Simulation summary

ωB97X-D3(BJ) run on gaseous MoO(N(SiH3)2)F3 finished: μ = 4.35 D
PBE0-D3(BJ) run on gaseous GaBr3 finished: μ = 0.00 D, E(HOMO) = -8.67 eV, calculated ε_LUMO − ε_HOMO = 6.29 eV, ZPE = 7.2 kJ mol⁻¹, standard molar entropy S°_m(298 K) = 355 J/(mol K), calculated harmonic wavenumber of the strongest IR absorption band = 349 cm^-1
PBE0-D3(BJ) run on gaseous TiCp2Br2 finished: μ = 5.27 D, E(HOMO) = -6.59 eV, calculated ε_LUMO − ε_HOMO = 4.01 eV, ZPE = 455.2 kJ mol⁻¹, standard molar entropy S°_m(298 K) = 473 J/(mol K), calculated harmonic wavenumber of the strongest IR absorption band = 846 cm^-1
ωB97M-V without VV10//ωB97X-D3(BJ) run on gaseous GaMe2(OMe), name: methoxodimethylgallium finished: dipole moment μ = 1.66 D
ωB97X-D3(BJ) run on gaseous Ta(CH3CH(CH3)O)Cl4 finished: μ = 4.28 D
scalar-relativistic r²SCAN run on isolated neutral N–Ta atom pair, lowest state found, positive when the dipole vector (− to +) points toward Ta finished: dipole moment μ at an interatomic distance of 0.5 Å = -1.12 D, dipole moment μ at an interatomic distance of 0.6 Å = -0.59 D, dipole moment μ at an interatomic distance of 0.7 Å = -1.32 D, dipole moment μ at an interatomic distance of 0.8 Å = -3.68 D, dipole moment μ at an interatomic distance of 0.9 Å = 0.05 D, dipole moment μ at an interatomic distance of 1 Å = -1.92 D
PBE0-D3(BJ) run on gaseous [Ba(OiPr)2]2 finished: μ = 8.33 D, E(HOMO) = -5.66 eV, calculated ε_LUMO − ε_HOMO = 4.64 eV, ZPE = 1015.3 kJ mol⁻¹, standard molar entropy S°_m(298 K) = 780 J/(mol K), calculated harmonic wavenumber of the strongest IR absorption band = 1204 cm^-1
ωB97M-V without VV10//ωB97X-D3(BJ) run on gaseous SiH2(OH2), name: aquadihydridosilicon finished: dipole moment μ = 4.22 D